First-principles data

DFT-HSE06 predicts that a substitutional lutetium impurity at the lanthanum site (LuLa) in Al2Fe2La2C (space group C2/m) (1 in every 8 substituted) has a substitution energy E_sub of 0.0 eV. r²SCAN+rVV10 gives a substitutional boron impurity at the silicon site (BSi) (site 1 of 2) in two-layer pseudowollastonite (calcium metasilicate) (1 in every 6 substituted) (remark: doubtful: it includes the strain energy of another functional's geometry) a substitution energy E_sub of 3.5 eV. DFT-PBEsol predicts that a substitutional rhodium impurity at the iron site (RhFe) in FeCo (space group Pm-3m) (1 in every 16 substituted) has a substitution energy E_sub of 0.3 eV. DFT-HSE06 gives Sn substituting for Bi in Bi2Pd (space group Pa-3) (1 in 16) a substitution energy E_sub of 0.0 eV. optB88-vdW gives a substitutional cadmium impurity at the manganese site (CdMn) in Ni3Mn (space group P63/mmc) (1 in every 6 substituted) (remark: doubtful: it includes the strain energy of another functional's geometry) a substitution energy E_sub of 1.0 eV. optPBE-vdW predicts that Ga substituting for In in HfRuRhIn (space group F-43m) (1 in 8) (remark: doubtful: it includes the strain energy of another functional's geometry) has a substitution energy E_sub of -0.6 eV. DFT-PBEsol gives a substitutional bromine impurity at the oxygen site (BrO) in cubic rhenium trioxide (space group Pm-3m) (1 in every 24 substituted) (remark: doubtful) a substitution energy E_sub of 3.8 eV. DFT-PBEsol gives Cd substituting for Ga in BaGaBO3F2 (space group P63/m) (1 in 6) a substitution energy E_sub of 4.6 eV.